Computed values

## an O vacancy near the interface of amorphous HfO2 on amorphous SiO2, 2.0 Å into the amorphous HfO2 from interface 1
HSE06 hybrid DFT results
remark: one site in one model; the defect moves or rebonds away from this site; a lower structure may be missing; this method missed its lab check
transition level above valence band of amorphous HfO2 (+2/0): 4.03 eV